We ran HSE06 on r2SCAN geometries on an O atom (bonded to 3 Ga; 2.73 Å from the defect) at an O vacancy holding one H (charge +1; as H on metal; the missing O was bonded to 3 Ga; nearest metals Ga at 1.6 Å, Ga at 1.9 Å, Ga at 3.0 Å, Ga at 3.2 Å and Ga at 3.6 Å) in amorphous Ga-Zn oxide (Ga:Zn = 5:1) (remark: such values missed their lab check; a learned potential made the glass; includes a lasting rearrangement of the glass) and found that its ¹⁷O NMR quadrupolar coupling parameter C_Q is 6.29 MHz.

We ran LAK on r2SCAN geometries on an O atom (bonded to 1 In, 1 Ga and 1 Zn; 3.13 Å from the defect) at interstitial H (charge -1; as H on metal; nearest metals Zn at 1.6 Å, In at 1.9 Å, Ga at 2.5 Å, Ga at 3.0 Å and Ga at 3.4 Å) in amorphous 1:1:2 indium-gallium-zinc oxide (remark: such values missed their lab check; a learned potential made the glass; usually not the lowest form at this charge; includes a lasting rearrangement of the glass) and found that its ¹⁷O NMR quadrupolar coupling parameter C_Q is 4.64 MHz.

When an O atom (bonded to 3 In; 2.80 Å from the defect) at interstitial H (charge -1; as H on metal; nearest metals In at 1.8 Å, In at 2.1 Å, In at 2.8 Å, In at 2.9 Å and In at 3.5 Å) in amorphous ternary oxide containing indium and gallium in a mole ratio of 3 to 1 is calculated with LAK on r2SCAN geometries (remark: such values missed their lab check; a learned potential made the glass; usually not the lowest form at this charge), the ¹⁷O NMR quadrupolar coupling parameter C_Q is 4.92 MHz.

When an O atom (bonded to 2 In and 1 Ga; 3.30 Å from the defect) at an O vacancy with one H 4.1 Å away (charge -1; as H on metal; the missing O was bonded to 2 Ga and 1 Zn; the metals nearest to the vacant site are In at 2.0 Å, In at 2.1 Å, In at 2.4 Å, Ga at 2.8 Å and Ga at 3.5 Å) in amorphous InGaZnO4 is calculated with LAK on r2SCAN geometries (remark: such values missed their lab check; a learned potential made the glass; it may ionize in a larger cell; metals trap two of the electrons, and in HSE06 such forms are almost never as stable as charge +1), the ¹⁷O NMR quadrupolar coupling parameter C_Q is 4.87 MHz.

When an O atom (bonded to 4 In at 2.15 to 2.34 Å) in amorphous In-Ga oxide (In:Ga = 2:1) (defect-free, quenched sample 7) is calculated with HSE06 on r2SCAN geometries (remark: such values missed their lab check; a learned potential made the glass), the ¹⁷O NMR quadrupolar coupling parameter C_Q is 1.70 MHz.

When an O atom (bonded to 4 Zn at 1.93 to 2.15 Å) (the higher in coupling of 2 such) in amorphous ternary oxide containing gallium and zinc in a mole ratio of 1 to 5 (melt-quench model no. 5, without defects) is calculated with r2SCAN (remark: such values missed their lab check; a learned potential made the glass), the ¹⁷O NMR quadrupolar coupling parameter C_Q is -2.89 MHz and the asymmetry parameter of the nuclear quadrupole interaction is 0.41.

We ran HSE06 on r2SCAN geometries on an O atom (bonded to 2 In, 1 Ga and 1 Zn; 3.20 Å from the defect) at an O vacancy holding one H (charge -1; as H on metal; the missing O was bonded to 3 In and 1 Zn; nearest metals In at 1.8 Å, In at 2.2 Å, Zn at 2.2 Å, In at 2.3 Å and Zn at 3.7 Å) in amorphous 2:1:2 indium-gallium-zinc oxide (remark: such values missed their lab check; a learned potential made the glass; it may ionize in a larger cell; metals trap two of the electrons, and in HSE06 such forms are almost never as stable as charge +1) and found that its ¹⁷O NMR quadrupolar coupling parameter C_Q is 3.70 MHz.

We ran r2SCAN on an O atom (bonded to 3 Ga; 2.87 Å from the defect) at an O vacancy (charge 0; the missing O was bonded to 3 Ga; nearest metals Ga at 1.4 Å, Ga at 1.7 Å, Ga at 2.0 Å, Ga at 3.3 Å and Ga at 3.7 Å) in amorphous 1:4:1 indium-gallium-zinc oxide (remark: such values missed their lab check; a learned potential made the glass; includes a lasting rearrangement of the glass) and found that its ¹⁷O NMR quadrupolar coupling parameter C_Q is 5.54 MHz and its asymmetry parameter of the nuclear quadrupole interaction is 0.34.

When an O atom (bonded to 1 In and 2 Ga; 2.60 Å from the defect) at an O vacancy holding one H (charge -1; as H on metal; the missing O was bonded to 3 Ga; nearest metals Ga at 2.0 Å, Ga at 2.0 Å, Ga at 2.6 Å, In at 3.2 Å and Ga at 3.3 Å) in amorphous ternary oxide containing indium and gallium in a mole ratio of 1 to 2 is calculated with r2SCAN (remark: such values missed their lab check; a learned potential made the glass; metals trap two of the electrons, and in HSE06 such forms are almost never as stable as charge +1), the ¹⁷O NMR quadrupolar coupling parameter C_Q is 5.02 MHz and the asymmetry parameter of the nuclear quadrupole interaction is 0.36.

We ran HSE06 on r2SCAN geometries on an O atom (bonded to 4 Ga at 1.87 to 2.25 Å) in amorphous Ga2O3 (melt-quench model no. 5, without defects) (remark: such values missed their lab check; a learned potential made the glass) and found that its ¹⁷O NMR quadrupolar coupling parameter C_Q is 4.38 MHz.

When an O atom (bonded to 2 Ga and 1 Zn at 1.84 to 1.94 Å) (the 2nd highest in coupling of 3 such) in amorphous ternary oxide containing gallium and zinc in a mole ratio of 2 to 1 (melt-quench model no. 5, without defects) is calculated with HSE06 on r2SCAN geometries (remark: such values missed their lab check; a learned potential made the glass), the ¹⁷O NMR quadrupolar coupling parameter C_Q is 4.89 MHz.

When an O atom (bonded to 1 In, 1 Ga and 2 Zn; 2.51 Å from the defect) at an O vacancy holding one H (charge -1; as H on metal; the missing O was bonded to 2 In and 2 Zn; nearest metals Zn at 1.8 Å, In at 1.9 Å, In at 1.9 Å, Zn at 2.5 Å and Zn at 3.1 Å) in amorphous 5:1:6 indium-gallium-zinc oxide is calculated with LAK on r2SCAN geometries (remark: such values missed their lab check; a learned potential made the glass; the structure isn't a minimum in HSE06; metals trap two of the electrons, and in HSE06 such forms are almost never as stable as charge +1), the ¹⁷O NMR quadrupolar coupling parameter C_Q is -2.38 MHz.

When an O atom (bonded to 1 In and 3 Zn; 3.03 Å from the defect) at an O vacancy (charge 0; the missing O was bonded to 2 In and 2 Zn; nearest metals In at 1.2 Å, Zn at 2.0 Å, In at 2.5 Å, Zn at 2.7 Å and Zn at 3.6 Å) in amorphous ternary oxide containing indium and zinc in a mole ratio of 1 to 5 is calculated with HSE06 on r2SCAN geometries (remark: such values missed their lab check; a learned potential made the glass), the ¹⁷O NMR quadrupolar coupling parameter C_Q is 2.12 MHz.

When an O atom (bonded to 1 Ga and 3 Zn; 2.84 Å from the defect) at an O vacancy holding one H (charge -1; as H on metal; the missing O was bonded to 2 Ga and 1 Zn; nearest metals Ga at 1.7 Å, Ga at 2.0 Å, Zn at 2.2 Å, Ga at 3.6 Å and Ga at 3.6 Å) in amorphous ternary oxide containing gallium and zinc in a mole ratio of 1 to 1 is calculated with LAK on r2SCAN geometries (remark: such values missed their lab check; a learned potential made the glass; metals trap two of the electrons; the sign means little, as η is near 1), the ¹⁷O NMR quadrupolar coupling parameter C_Q is 2.67 MHz.

When an O atom (bonded to 1 In and 2 Ga at 1.81 to 2.09 Å) in amorphous 3:2:1 indium-gallium-zinc oxide (melt-quench model no. 4, without defects) is calculated with HSE06 on r2SCAN geometries (remark: such values missed their lab check; a learned potential made the glass), the ¹⁷O NMR quadrupolar coupling parameter C_Q is 6.61 MHz.

When an O atom (bonded to 3 In and 1 Zn; 3.95 Å from the defect) at an O vacancy (charge 0; the missing O was bonded to 3 In; nearest metals In at 1.6 Å, In at 2.0 Å, In at 2.1 Å, Zn at 3.6 Å and Zn at 3.6 Å) in amorphous ternary oxide containing indium and zinc in a mole ratio of 2 to 1 is calculated with LAK on r2SCAN geometries (remark: such values missed their lab check; a learned potential made the glass), the ¹⁷O NMR quadrupolar coupling parameter C_Q is 5.10 MHz.